amorphous InGaZnO4 quenched at 270 K/ps, O atom (bonded to 1 In and 2 Ga; 3.24 Å from the defect) at interstitial H (charge +1; as a hydroxyl; nearest metals Ga at 2.4 Å, Zn at 2.6 Å, Ga at 2.6 Å, In at 2.7 Å and In at 2.7 Å) by HSE06 on r2SCAN geometries (remark: such values missed their lab check; a learned potential made the glass) => ¹⁷O quadrupole coupling C_Q (eQV_zz/h) 4.94 MHz